{"compound": "Ca2CuO3 (dicalcium cuprate)", "space_group": "Immm", "method": "r2SCAN+D3(BJ)", "near-Fermi-level density of states (DOS, window half-width ≈ 0.4 eV) [states/eV per atom]": 0.122}
{"compound": "Ca2MnO3", "space_group": "P-3m1", "system": "In substituting for Mn, 1 in 4", "method": "DFT-HSE06", "remark": "doubtful: the moment doesn't fit the electron count, so bands are partly filled on this k-mesh", "calculated largest gap near EF [eV]": 2.365, "calculated energy of the lowest unoccupied state relative to the highest occupied state [eV]": 0.000, "total spin moment ms of the cell [Bohr magnetons]": 14.25, "largest single-site spin moment (m_max) [Bohr magnetons]": 4.579}
{"compound": "V2MoMn", "space_group": "Fm-3m", "system": "Ti substituting for V, 25% Ti", "method": "HSE12s", "near-Fermi-level density of states (DOS, window half-width ≈ 0.4 eV) [states/eV per atom]": 0.763}
{"compound": "Fe5Co4", "space_group": "I4/mmm", "system": "(110) face, t_film = 11.9 Å", "method": "PET-OMat-S (machine-learned potential)", "γ_surf [J m⁻²]": 2.36}
{"compound": "Rb4HCl2Br", "space_group": "P2/m", "system": "neutral vacant Rb site (Va_Rb) (next to 2 Br, 3 Cl and 1 H), 32-atom supercell, referenced to the pure elements", "method": "r2SCAN+D3(BJ)-ATM", "defect formation enthalpy ΔHf [eV]": 3.83}
{"compound": "RbHg2F5", "space_group": "Immm", "system": "Cu substituting for Hg, 1 in 10", "method": "DFT-r2SCAN", "calculated largest gap near EF [eV]": 1.085, "calculated energy of the lowest unoccupied state relative to the highest occupied state [eV]": 1.085}
{"compound": "Rb2AgNiF6", "space_group": "Fm-3m", "system": "(110) surface, 5.9 Å film", "method": "DFT-r2SCAN", "ionisation energy [eV]": 6.13}
{"compound": "La2Zn6Ge3", "space_group": "P-62m", "system": "(10-10) surface, 19.7 Å film", "method": "r2SCAN+SOC", "WF [eV]": 3.19}
{"compound": "La2RhAl4Ge2", "space_group": "I4/mmm", "system": "(100) face, t_film = 8.5 Å", "method": "DFT-PBEsol", "WF [eV]": 3.65}
{"compound": "LaPdMnGe2", "space_group": "I-4m2", "method": "DFT-HSE06", "remark": "doubtful: it includes the strain energy of another functional's geometry", "formation energy from the elements [eV/atom]": -0.84}
{"compound": "Mo6Cr7", "space_group": "R-3m", "system": "(10-11) face, t_film = 12.3 Å", "method": "HISS", "remark": "doubtful: it includes the strain energy of another functional's geometry", "γ_surf [J m⁻²]": 3.20}
{"compound": "ordered HfS1.5Te0.5", "space_group": "Pm", "system": "free-standing 2D crystal, 1L", "method": "HSE06+D3", "nearest-neighbor distance averaged over all atoms [angstrom]": 2.585, "thickness d from the bottommost to the topmost atom [angstrom]": 3.286, "unit cell dimension a [angstrom]": 3.702, "length of lattice vector b [angstrom]": 6.394}
{"compound": "RhIn5", "space_group": "Pmma", "system": "Tl-on-In substitution (Tl_In) (site 2 of 4), 1 of 20 replaced", "method": "PET-OMat-S (machine-learned potential)", "substitution energy E_sub [eV]": 0.11}
{"compound": "CuNb2O6 (copper(II) niobate)", "space_group": "P-1", "system": "Au-on-Cu substitution (Au_Cu), 1 of 4 replaced", "method": "DFT-r2SCAN", "remark": "not the ground state", "largest single-site spin moment (m_max) [Bohr magnetons]": 0.683}
{"compound": "TiMo3Te8", "space_group": "Cm", "system": "Cl substituting for Te (site 1 of 4), 1 in 16", "method": "r2SCAN+SOC", "remark": "doubtful: it includes the strain energy of another functional's geometry", "substitution energy E_sub [eV]": -1.58}
{"compound": "Mn2Fe2Co3", "space_group": "I4/mmm", "method": "PET-OMat-S (machine-learned potential)", "formation energy from the elements [eV/atom]": 0.05}
{"compound": "Sc8Ge3BiTe4", "space_group": "R-3m", "system": "neutral vacant Sc site (Va_Sc) (next to 1 Bi, 2 Ge and 3 Te), 32-atom supercell, referenced to the pure elements", "method": "PET-OMAD-S (machine-learned potential)", "defect formation enthalpy ΔHf [eV]": 3.39}
{"compound": "Sc3Pt2", "space_group": "P-3m1", "system": "(10-10) surface, 7.9 Å film", "method": "DFT-r2SCAN", "nearest-neighbor distance averaged over all atoms [angstrom]": 2.637, "slab thickness d between the centres of the outermost atoms [angstrom]": 6.282, "separation of the closest pair of atoms [angstrom]": 2.606}
{"compound": "6R-tantalum disulphide", "space_group": "R3m", "system": "Ti-on-Ta substitution (Ti_Ta) (site 1 of 2), 1 of 8 replaced", "method": "DFT (LDA)", "remark": "doubtful: it includes the strain energy of another functional's geometry", "substitution energy E_sub [eV]": -0.92}
{"compound": "MgAgInS3", "space_group": "Cm", "method": "SCAN", "remark": "doubtful", "directionally averaged hole effective mass (harmonic mean) [m_0]": 1.128}
{"compound": "Ba2Sc2CuAgSe6", "space_group": "Pm", "method": "DFT-r2SCAN", "average electron effective mass [m_0]": 0.53}
{"compound": "ordered GaTe0.5S0.5", "space_group": "C2/m", "system": "free-standing 2D crystal, 1L", "method": "HSE06+D3", "cleavage energy [J m⁻²]": 0.17}
{"compound": "ScOI (scandium oxyiodide)", "space_group": "C2/m", "method": "HSE06+D3", "calculated direct gap Eg,dir [eV]": 3.342}
{"compound": "Co2PdNi", "space_group": "P3m1", "method": "DFT (LDA)", "electron spin polarization in an energy window around EF [%]": -56.93, "largest single-site spin moment (m_max) [Bohr magnetons]": 1.776}